compound  symmetry  system  method  remark  result
1 ML H(fcc)/Ru(0001)  -  C atom (in a molecule with no bond to the surface; bonded to H, O and C) of intact adsorbed benzaldehyde, coverage 0.99 per nm²  r²SCAN on r²SCAN+rVV10 geometries  -  ground-state partial charge on C from Bader analysis 1.00 e
V₂AlC  No. 194  Cl trapped at a vacancy of C, Cl next to 6 V  r²SCAN+rVV10 on rescaled r²SCAN geometries  not checked against measurements  interstitial Cl–vacancy binding energy without zero-point correction (positive = attractive) 2.16 eV; Eb(Cl–vacancy) for interstitial Cl (positive = bound, incl. r²SCAN ZPE) 2.15 eV
lone Ir atom adsorbed on Al(111) with both in-plane lattice constants expanded by 1.5%  -  -  transition-state theory on r²SCAN+rVV10  not checked against measurements; the adatom is metastable, as it's lower once it enters or rearranges the surface; it's partly embedded in the top layer; the prefactor is assumed, and may be tenfold off; only a scale, as the barrier is under 3 kT  single-path rate of place exchange between adatom and surface atom at 25 °C 3e+12 s⁻¹; single-path rate of place exchange between adatom and surface atom at 100 °C 4.3e+12 s⁻¹; single-path rate of place exchange between adatom and surface atom at 250 °C 7.2e+12 s⁻¹; single-path rate of place exchange between adatom and surface atom at 400 °C 1e+13 s⁻¹
hydroxylated (001) surface of anatase TiO₂ with 4.7 terminal OH groups per nm²  -  surface Ti atom (bonded to 5 O, and to N of the adsorbate; 1.6 Å below the adsorbate-free surface's top heavy atom) beside intact adsorbed aniline, coverage 0.78 per nm²  r²SCAN+rVV10  the real surface's full reconstruction is left out  shortest Ti-O bond distance 1.83 Å; distance from Ti to its farthest bonded O neighbor 2.00 Å; bond length between surface Ti and adsorbate N 2.30 Å